First-principles data

Calculations on adsorbed ClF3 on the distorted bare c-TaN(100) surface (coverage 0.65 per nm², reacted: split into Cl (on Ta) and 3 × F (on Ta), 3 Cl-F bonds opened) with vdW-DF2 (remark: the thin slab distorts; the surface is metastable, as it has a lower form) yield a shortest bond from adsorbate F to surface Ta of 1.93 Å.

Calculations on BF3/Ta(110), clean surface (0.81 intact molecules per nm²) with vdW-DF2 yield a shortest bond from adsorbate F to surface Ta of 2.26 Å.